At the r²SCAN level, the Sc_Ga-B_Ga complex in GaN (gallium nitride) (charge +1, Cs symmetry, local vibrational mode: the 8th highest of 8, in a phonon gap) (remark: its lab check passed, but had no case like this) shows a harmonic vibrational frequency shift on substituting ¹⁰B for the defect's ¹¹B of 3.7 cm⁻¹.